DFT results

We ran PET-OMAD-S (machine-learned potential) on TaNb4Mo [Cmmm, orthorhombic] (+2% uniaxial deformation along [100]) (remark: without LO-TO splitting) and found that its highest optical phonon frequency at Γ is 220 cm^-1.
When KCu4S3 [P4/mmm] is calculated with GGA-PBEsol (remark: without LO-TO splitting), the highest optical phonon frequency at Γ is 297 cm^-1.